First-principles data

hydroxylated m-ZrO2(-111) with 4.5 × 10¹⁴ bridging OH/cm², reaction O-H* + Hf(NMe2)4 → O-Hf(NMe2)3* + HNMe2 (Hf(NMe2)4 = tetrakis(dimethylamido)hafnium), in-plane cell area 1.33 nm², pressure of the gas 10 Pa; transition-state theory on HSE06-D3(BJ)//r2SCAN+rVV10 (remark: r2SCAN+rVV10 missed its lab check on sticking probabilities); base-10 logarithm of the reverse rate coefficient in s⁻¹ at 250 °C 6.7; log10 of the reaction probability per impingement at T = 250 °C 0.0